Simulation summary

crystal, space group, method, remark, energy of the cheapest swap of two unlike atoms [eV]
LiIn₂PSe₂, I4̄m2, r²SCAN+rVV10, -, 1.00
half-Heusler YPdSb, -, DFT (r2SCAN), another defect is cheaper, 6.74
antiperovskite Mn₃SnN, Pm3̄m, DFT (r2SCAN), -, 2.95
TaNb3Se2, C2/m, r²SCAN+rVV10, -, -0.05